First-principles data

compound	space group	case	theory	remark	result
BaYCuSe3	Cmcm	at 300 K	r2SCAN+rVV10	-	frequency below which heat is carried in 100 nm grains (50%) 54 cm-1; frequency below which heat is carried in 100 nm grains (90%) 134 cm-1
Ag₄BiF₇	C2/m	-	r2SCAN+rVV10	has imaginary modes; without LO-TO splitting	top optical phonon 440 cm⁻¹